| Formula | System | Method | Remark | Net Rh growth per cycle (200 °C) [atoms/nm²] |
|---|---|---|---|---|
| Rh growth on the Rh(111) surface by thermal ALD with Rh(EtCp)(cod)/N₂O cycles | doses: 10 Pa for 2 s then 100 Pa for 10 s, with 5 s purges, cod: 1,5-cyclooctadiene | a mean-field microkinetic model on optB88-vdW//rev-vdW-DF2 (worse than guessing on published processes) | this model missed its lab check; the model has no sink for the precursor's carbon, so any that stays limits growth; self-limited growth, with solid C favoured | 0.47 |